hybrid DFT (HSE06) predicts that KOsO4 [I41/a] has a formation enthalpy of -1.21 eV atom⁻¹.
r2SCAN+U gives Ba2CrOsO6 [P-3m1] a formation enthalpy of -2.46 eV atom⁻¹.